{"formula": "Hf3C2N", "sg": "P-3m1", "case": "N_{i} defect", "xc": "r2SCAN", "binding energy (BE) of one additional N atom [eV]": -2.37, "volume change on inserting one N atom [Å3]": 9.8, "net cell magnetic moment change ΔM for one added N atom [Bohr magnetons]": 0.00}
{"formula": "KPrCdTe3", "sg": "Cmcm", "xc": "r²SCAN+rVV10", "V/N [Å3/atom]": 35.4}
{"formula": "TaV2C", "sg": "Cmcm", "case": "(130) surface", "xc": "r²SCAN+rVV10", "E_surf [J m-2]": 3.45}
{"formula": "Mn3Al4", "sg": "Immm", "xc": "r2SCAN", "volumetric mass density [g/cc]": 4.49, "ΔE vs. competing phases [meV atom⁻¹]": 121, "crystal binding energy relative to isolated atoms [eV atom⁻¹]": 3.62, "D(E_F) [per eV per atom]": 0.53}
{"formula": "Sr4AuZn3", "sg": "Pmm2", "xc": "r2SCAN", "volumetric mass density [g/cc]": 5.00, "ΔE vs. competing phases [meV atom⁻¹]": 5, "crystal binding energy relative to isolated atoms [eV atom⁻¹]": 2.24, "D(E_F) [per eV per atom]": 0.75}
{"formula": "V3GaN", "sg": "Cmcm", "xc": "r2SCAN", "remark": "the magnetic order is undecided", "total magnetic moment per atom [μB/atom]": 0.00}
{"formula": "Cr3Si4", "sg": "I4/mmm", "xc": "PBEsol", "volumetric mass density [g/cc]": 5.49, "ΔE vs. competing phases [meV atom⁻¹]": 210, "D(E_F) [per eV per atom]": 0.86}
{"formula": "NaInTe2", "sg": "I4/mcm", "xc": "r²SCAN+rVV10", "volumetric mass density [g/cc]": 5.29, "ΔE vs. competing phases [meV atom⁻¹]": -20, "crystal binding energy relative to isolated atoms [eV atom⁻¹]": 2.93}
{"formula": "Sr16Ni15FeO48", "sg": "Cm", "xc": "r²SCAN+U", "bulk modulus [GPa]": 95}
{"formula": "K2Cd3SnP4", "sg": "Cm", "xc": "HSE06", "computed band gap [eV]": 0.17}
{"formula": "Ti4Ni4Ge7", "sg": "I4/mmm", "case": "(100) surface, no spin", "xc": "r2SCAN", "vacuum work function [eV]": 4.78}
{"formula": "Zn2SnSiP4", "sg": "I-4", "xc": "an optimally tuned hybrid (PBE-based)", "tuned short-range exact-exchange admixture [%]": 22.7, "spread of the Wannier function used for tuning [Å²]": 3.23}